Computed values

Formula; System; Theory; Remark; Result
clean W(110); one impact of a neutral 35 eV Ar atom, incident along the normal, aimed at a point 0.1 Å from the highest W atom, on a line that passes 0.10 Å from W at the top and 1.48 Å from W 2.1 Å below the top, slab at 0 K, depths below the host's highest atom, negative above it; r2SCAN molecular dynamics; one trajectory, not a mean; "net potential-energy increase ΔEp after 33 fs 4.32 eV; net potential-energy increase ΔEp after 40.4 fs 3.69 eV; net potential-energy increase ΔEp after 47.6 fs 6.99 eV; net potential-energy increase ΔEp after 54.7 fs 9.48 eV; net potential-energy increase ΔEp after 99.4 fs 12.41 eV; net potential-energy increase ΔEp after 309.4 fs 7.94 eV"
Si(111), with one H on each top Si atom, then modified (H replaced by F: 0.9 per nm²); recoil ejection of F from the surface, kick along the outward normal to the F atom, which has 1 F-Si bond to the surface and is outermost, 1.15 nm² cell at 0 K, one trajectory after a recoil of 6.639 eV; r2SCAN molecular dynamics; -; "net potential-energy increase ΔEp after 6.88 fs 1.62 eV; net potential-energy increase ΔEp after 15.17 fs 3.27 eV; net potential-energy increase ΔEp after 24.17 fs 4.31 eV; net potential-energy increase ΔEp after 36.17 fs 5.06 eV; net potential-energy increase ΔEp after 51.17 fs 5.44 eV"
clean Pt(111); one impact of a neutral 4 eV Xe atom, incident at 45° from the normal, on a line that passes 0.92 Å from Pt at the top and 1.05 Å from Pt at the top, slab at 0 K, depths below the host's highest atom, negative above it; r2SCAN molecular dynamics; one trajectory, not a mean; net potential-energy increase ΔEp after 400.1 fs 0.79 eV